Calculations on the adsorbed product of the step RuO4 → RuO3* + O* on bare Cu(111) (coverage 1.14 per nm²) with r2SCAN on r2SCAN+rVV10 geometries (remark: the product may have lower forms) yield a work function with the adsorbate of 5.53 eV.

With r2SCAN on r2SCAN+rVV10 geometries, we obtain for reacted GeH4 (split into GeH2 (on Ir) and 2 × H (on Ir)) on Ir(111)-(2×2)-O (θ = 1/4, fcc sites) (coverage 0.98 per nm²) (remark: other products may be lower) a work function with the adsorbate of 5.41 eV.

Calculations on intact adsorbed SiH2 on clean (0001) surface of ruthenium (coverage 0.99 per nm²) with r2SCAN on r2SCAN+rVV10 geometries (remark: partly dissociated, with a bond stretched by over 18%; at best metastable, as a reacted form is lower) yield a work function with the adsorbate of 4.90 eV.

With r2SCAN on r2SCAN+rVV10 geometries, we obtain for intact adsorbed HfBr4 on Mo(110), with half a layer of O in threefold hollows (2×1) (coverage 0.89 per nm²) (remark: partly dissociated, with a bond stretched by over 18%) a work function with the adsorbate of 5.24 eV.

Calculations on intact adsorbed BF3 on TiN(111), with a full layer of O in the places of the next N, and H on one O in three (coverage 1.08 per nm²) with r2SCAN on r2SCAN+rVV10 geometries (remark: an idealized termination) yield a work function with the adsorbate of 5.03 eV.

Calculations on intact adsorbed CpH on bare (110) face of NiAl (coverage 1.08 per nm²) with r2SCAN on r2SCAN+rVV10 geometries yield a work function with the adsorbate of 3.80 eV.

Calculations on reacted AlMe2(OiPr) (split into C4H10AlO (on Ni and Si) and CH3 (on Si)) on clean NiSi(010) surface (indexed in Pnma with b as the shortest axis) (coverage 0.44 per nm²) with r2SCAN on r2SCAN+rVV10 geometries (remark: the thin slab distorts; the surface is metastable, as it has a lower form; other products may be lower) yield a work function with the adsorbate of 4.28 eV.

Calculations on reacted SiH3(NiPr2) (split into C6H15NSi (on Co) and 2 × H (on Co)) on clean (0001) surface of cobalt (coverage 1.19 per nm²) with r2SCAN on r2SCAN+rVV10 geometries (remark: other products may be lower) yield a work function with the adsorbate of 3.70 eV.

Calculations on intact adsorbed pyrrole on clean (110) surface of tungsten (coverage 0.88 per nm²) with r2SCAN on r2SCAN+rVV10 geometries yield a work function with the adsorbate of 3.85 eV.

Calculations on reacted SiF4 (split into F3Si (on Co) and F (on Si)) on bare CoSi2(111), ending in a Si-Co-Si trilayer (coverage 0.91 per nm²) with r2SCAN on r2SCAN+rVV10 geometries (remark: other products may be lower) yield a work function with the adsorbate of 6.03 eV.

With r2SCAN on r2SCAN+rVV10 geometries, we obtain for intact adsorbed benzotriazole on clean (111) surface of rhodium (coverage 1.01 per nm²) a work function with the adsorbate of 3.99 eV.

With r2SCAN on r2SCAN+rVV10 geometries, we obtain for reacted SiH3(NEt2) (split into C4H11NSi (on Al and Ru) and 2 × H (on Ru)) on bare (110) face of RuAl (coverage 1.00 per nm²) (remark: other products may be lower) a work function with the adsorbate of 3.90 eV.